First-principles data

We ran DFT-r2SCAN on F on O's site in amorphous In-Ga-Zn oxide (In:Ga:Zn = 2:3:1) (at an O site originally bonded to Ga at 1.86 Å, Ga at 2.06 Å, In at 2.20 Å, In at 2.23 Å) (remark: a learned potential made the glass; not checked against measurements; one site in one model; one of its charges may have a lower form; in a larger cell the conduction band may take its electrons; includes a lasting rearrangement of the glass) and found that its transition level ε(−1/+1) measured down from the CBM is -0.81 eV. When a Cl atom (in a molecule with no bond to the surface; bonded to Hf; one of 2 alike) of intact adsorbed HfCp2Cl2 on α-cristobalite SiO₂(101) slab with single (Q3) silanols at a coverage of 4.9 nm⁻² (surface coverage 0.61 nm⁻²) is calculated with r²SCAN+rVV10, the bonded Cl–Hf distance is 2.39 Å and the Δz above the uppermost heavy atom of the adsorbate-free surface is 5.0 Å. We ran DFT-HSE06 on interstitial H near the interface of HfO2 on GaN(0001) (2.4 Å into the GaN from interface 2, the N face, (000-1), of GaN against HfO2, bonded to 1 N at charge +1, bonded to 3 Ga at charge -1) (remark: one site in one model; one charge is only metastable; its depth differs with its charge; this method missed its lab check; includes rebonding) and found that its offset ΔQ of the potential energy minima in the configuration coordinate diagram, +1/-1 is 9.0 amu^½ Å. When a surface Ga atom (bonded to 5 O; 1.7 Å below the adsorbate-free surface's top heavy atom) beside intact adsorbed HfCl4 on pristine (010) facet of β-phase Ga₂O₃ (surface coverage 0.73 nm⁻²) is calculated with r²SCAN ΔSCF on r²SCAN+rVV10 geometries (remark: its lab check passed, but had no case like this; the surface is metastable, as it has a lower form; its calibration, in a metal, may not carry over; at best metastable, as a reacted form is lower; a bond of the surface opens), the Ga 2p3/2 binding energy (referenced to the vacuum level of the adsorbate-free surface, calibrated to one measured line) is 1123.50 eV. When the recoil ejection of NH from the surface of a-Si₂N₂O bearing 1.7 NH₂, 3.4 OH and 3.4 NH per nm² (single trajectory, recoil energy 10.66 eV, whole NH group kicked along the outward surface normal, 2 N–Si bonds to the surface, group's N atom 1.94 Å below the topmost atom, 1.18 nm² cell, 0 K) is calculated with r²SCAN molecular dynamics (remark: a learned potential made the glass), the pull-back force on NH at 73.3 fs is 0.03 eV/Å and the pull-back force on NH at 87.17 fs is 0.03 eV/Å. When silver diffusion by exchange with a vacancy in molybdenum monocarbide (MoC) (P6̄m2, #187) (on the Mo sublattice, in a pair with one Mo vacancy) is calculated with HSE06 on r²SCAN geometries (remark: not checked against measurements; a hybrid on so coarse a k-mesh is unreliable in a metal; activation energies built on it missed their lab check), the migration energy in the (001) plane is 3.76 eV. We ran DFT-PBEsol on t-phase Hf₀.₅Zr₀.₅O₂ (space group P42/nmc) with 6.25 cation% Y and 6.25 cation% Ta (Hf₁₄Zr₁₄Y₂Ta₂O₆₄ SQS supercell, one configuration, matched to the polar phase's (001) plane at 0% biaxial strain, own lowest-energy orientation) (remark: the same calculation in r2SCAN+rVV10 missed its lab check) and found that its energy relative to the polar o-phase (Pca2_1) film is 41.7 meV per formula unit. When AlP (F-43m) with Si replacing 3.12% of the P atoms (7.6×10²⁰ cm⁻³) (periodically repeated neutral impurity with -43m point symmetry, at the pure host's r2SCAN lattice constants) is calculated with DFT-r2SCAN (remark: not checked against measurements; another form is close in energy, and other methods may prefer it), the calculated strain-only band gap change ΔEg on doping is 0.008 eV. When 3C-SiC (F-43m) with Mn on 3.12% of the C sites (1.5×10²¹ cm⁻³) (periodic array of neutral dopants, at the undoped r2SCAN lattice, site symmetry m, no spin-orbit coupling) is calculated with LAK on r²SCAN geometries (remark: not checked against measurements; another form is close in energy, and other methods may prefer it), the dopant-induced shift of the lowest split conduction-band-edge level in the minority spin channel is -0.972 eV, the spectral weight w of the lowest-lying sublevel of the minority-spin conduction-band edge is 9 %, the shift of the second-lowest minority-spin CBM-derived level upon doping is -0.595 eV, the spectral weight of the second-lowest minority-spin level derived from the conduction-band edge is 11 %, the energy shift with doping of the third-lowest level split from the conduction band edge (minority spin) is -0.026 eV and the third-lowest split CB-edge level spectral weight, minority spin is 30 %. When a substitutional strontium impurity at the aluminum site in 2H-aluminum nitride (N↑ − N↓ equivalent to 1 μB at q = 0 and 0 μB at q = -1) is calculated with DFT-r2SCAN (remark: such energies were too low in their lab check), the Eem^vert (e⁻ capture, initial q = 0) is 3.33 eV, the E_abs for electron photoemission to the conduction band from q = -1 (vertical) is 4.52 eV, the vertical transition energy for radiative hole capture, initial charge state -1 is 0.39 eV and the vertical photoionisation energy for hole release from charge state 0 is 1.58 eV. We ran r²SCAN+rVV10 on the band of the symmetric Sn-H stretch of SnH3 bonded to Si (one mode per cell) at the reacting site after the step SnH4(g) → SnH3* + H* (at two bonded surface atoms (bare Si and bare Si)) on Si(110) covered with hydrogen except at the reacting site (lateral cell size 1.3 nm²) (remark: the product may have lower forms) and found that its average length of the stretching bonds is 1.716 Å and its Cartesian spring constant between the bonded atoms along the internuclear axis is 12.4 eV/Å². We ran DFT-HSE06 on a silicon antisite on the hafnium site in hafnium silicate (HfSiO₄) (I4₁/amd, #141) (N↑ − N↓ equivalent to 0 μB at q = 0 and 1 μB at q = -1) and found that its generalized coordinate change ΔQ, charge states 0/-1 is 5.05 amu^½ Å and its peak atomic displacement for the 0/-1 charge-state pair is 0.44 Å. When the band of the rock of CH3 bonded to N (the highest in wavenumber of 4 such; one mode per cell) at the reacting site before the step NMe2* + H* → HNMe2 (earlier: HNMe2 dissociates at a bond to H) on bare Mo(110) (1.1 nm² cell) is calculated with DFT-PBEsol (remark: not checked against measurements), the surface-normal component of the infrared intensity per cell is 5.9 km/mol. We ran RPBE on diffusion of the interstitial N along the Σ5 (310)[001] symmetric tilt grain boundary in fluorite NiSi2 (remark: not checked against measurements) and found that its defect segregation energy with respect to bulk NiSi₂ (negative = bound) is -1.78 eV. We ran RPBE//rev-vdW-DF2 on the reaction 1/2 Al(CH3)3(g) + NiCl2(g) → Ni(s) + 1/2 Al(CH3)Cl2(g) + CH3Cl(g) (remark: this method missed its lab check, putting depositions too far uphill) and found that its electronic contribution to the reaction energy is -1.79 eV, its reaction Gibbs energy at 200 °C with all gaseous species at partial pressures of 1 bar is -1.53 eV, its reaction Gibbs energy at 300 °C with all gaseous species at partial pressures of 1 bar is -1.48 eV and its reaction Gibbs energy at 400 °C with all gaseous species at partial pressures of 1 bar is -1.43 eV. We ran LDA on r²SCAN+rVV10 geometries on a wurtzite Ga₀.₆₇Sc₀.₃₃N(0001) film sandwiched between N-terminated ZrN(111) electrodes under short-circuit conditions (8 cation planes in the film, cation-ordered with zigzag chains of the minority species, lattice mismatch taken up by straining the rock-salt ZrN, sharp-interface monodomain model) (remark: the same calculation in r2SCAN+rVV10 missed its lab check; an electrode reconstructed; includes any change in the interface's bonding) and found that its electron barrier with polarization pointing away from the electrode minus that with it pointing toward the electrode is 1.41 eV. When the reactant complex of the gas-phase abstraction Hf(N(CH3)2)4 + OH → Hf(CH3NCH2)(N(CH3)2)3 + H2O (doublet) is calculated with ωB97X-D3(BJ), the relative entropy at 298 K and 1 bar (vs. separated reactants) is -140.6 J/(mol K), the Hf–O distance for the extra bond between the two reactants is 2.00 Å, the Mayer bond order (MBO) of the additional Hf–O bond linking the reactants is 1.05, the Σq_Hirshfeld (atoms of reactant 1) is 0.26 e and the net spin population on the first reactant fragment is 1.00. When amorphous silicon oxycarbide with 9% C and no H is calculated with r²SCAN on r²SCAN+rVV10 cells (remark: the glass is a bond-switching model), the static dielectric constant is 4.67 and the electronic dielectric constant is 2.57. When a Zn atom (bonded to 3 O; to 4 O without the defect; 2.85 Å from the defect) at an O vacancy holding one H (charge +1; as H on metal; the missing O was bonded to 1 In and 3 Zn; nearest metals Zn at 2.0 Å, Zn at 2.1 Å, In at 2.4 Å, Zn at 2.8 Å and Zn at 3.4 Å) in amorphous In-Zn oxide (In:Zn = 1:3) is calculated with LAK on r²SCAN geometries (remark: such values missed their lab check; a learned potential made the glass), the ⁶⁷Zn quadrupole coupling constant (C_Q) is 53.4 MHz. We ran HSE06 on r²SCAN geometries on SrTiO₃ in the cubic Pm-3m structure with 12.5% of the Ti atoms replaced by Nb (2.1×10²¹ cm⁻³) (neutral dopants arranged periodically, fixed undoped r2SCAN cell, without spin-orbit interaction) (remark: not checked against measurements; forms that distort the whole host were lower) and found that its rigid-band EF − E_CBM of the pure host at equal electron concentration is 0.242 eV and its rigid-band density of states at the Fermi level of the undoped host at the same electron concentration is 1.5e+22 per eV per cm³. When an O atom (of a hydroxyl; neighbours In at 2.12 Å (which has 6 O), In at 2.14 Å (6 O); H at 0.978 Å; 0.98 Å from the defect) at interstitial H (charge +1; as a hydroxyl; nearest metals Zn at 2.3 Å, In at 2.5 Å, In at 2.6 Å, In at 2.8 Å and In at 2.9 Å) in amorphous oxide of In and Zn in the atomic ratio 1:2 (spectral broadening 1 eV, measured ZnO peak used as the energy calibration standard) is calculated with r²SCAN with a full core hole (remark: such values missed their lab check; a learned potential made the glass), the rising-edge energy at 0.25 Mb in the O K-edge absorption spectrum is 533.08 eV, the intensity-weighted mean energy of the O K-edge absorption (528–548 eV) is 539.37 eV, the O K-edge XAS peak position (1st of 4 peaks) is 534.5 eV, the E_peak (O K-edge XAS, 2nd of 4 peaks) is 536.4 eV, the E_peak (O K-edge absorption, peak 3 of 4) is 537.7 eV and the photon energy of the 4th of 4 absorption maxima at the oxygen K edge is 540.0 eV. When the reaction Ru(EtCp)(dmpd)* + O* → Ru(cyclo[C(CH2CH3)CCHCHCH])(dmpd)* + OH* on Ru(10-15) precovered with 5.9 O per nm² (1.69 nm² cell, dmpd: 2,4-dimethylpentadienyl) is calculated with RPBE//rev-vdW-DF2 (remark: the layer rearranges into a higher form than its reference, and a lower one may exist; the barrier may be far too high, as the path may not begin at the reactant's lowest pose; the search may have missed a lower arrangement of the layer), the Ea relative to separately adsorbed reactants is 2.45 eV. We ran r²SCAN+rVV10 on rescaled r²SCAN geometries on one P atom captured by the C monovacancy in Ti₂AlC (P6₃/mmc, #194) (remark: not checked against measurements) and found that its log₁₀ cv for 50% P trapping at 100 °C (cv in vacancies per host atom) is -22.7, its log₁₀ cv for 50% P trapping at 400 °C (cv in vacancies per host atom) is -12.5 and its log₁₀ cv for 50% P trapping at 800 °C (cv in vacancies per host atom) is -7.7. We ran DFT-HSE06 on N on O's site with added H near the interface of amorphous Al2O3 on amorphous InGa3Zn2O8 (0.2 Å into the amorphous InGa3Zn2O8 from interface 1) (remark: one site in one model; includes a wider rearrangement of the stack; an unsure charge correction; the passivant doesn't stay bonded at the defect; its depth differs with its charge; not checked against measurements) and found that its reaction energy of passivation with H₂ as the atomic reservoir, EF at midgap of amorphous InGa₃Zn₂O₈ (negative if exothermic) is -2.20 eV.